DFT results

Calculations on Zr$_{2}$RhAu$_{5}$ [#99] (no spin) with DFT (r2SCAN) yield a formation energy of -0.53 eV per atom. Calculations on zincblende FeN [#216] (no spin) with DFT (r2SCAN) yield a formation energy of -0.02 eV per atom.